DFT results

ReAs (P213) was studied in r²SCAN, where its net spin moment equals 0.00 μ_B/atom. Within r²SCAN, trigonal LiNiAlBr$_{6}$ (#149) (remark: the magnetic order is undecided) is found to have a net spin moment of 0.22 μ_B/atom. Within r²SCAN, ScNi3Cu2 (P63mc) is found to have a net spin moment of 0.00 μ_B/atom. Within r²SCAN, Dion–Jacobson layered perovskite CsSr$_{2}$Nb$_{3}$O$_{10}$ is found to have a net spin moment of 0.00 μ_B/atom.